First-principles data

1. CoNiSi2 (Pmm2): DFT (PBE) density of states N(E) averaged over approximately E_F ± 0.2 eV 0.362 states/eV per atom, mean Fermi speed 3.962 10⁵ m/s, spin polarisation in the vicinity of the Fermi level -30.06 %, maximum site-projected spin moment 0.374 Bohr magnetons
2. nickel monosilicide, (001) slab, about 9 Å thick, with iron in place of the outermost nickel: DFT (r2SCAN) density of states N(E) averaged over approximately E_F ± 0.2 eV 0.383 states/eV per atom, spin polarisation in the vicinity of the Fermi level -6.59 %, maximum site-projected spin moment 1.583 Bohr magnetons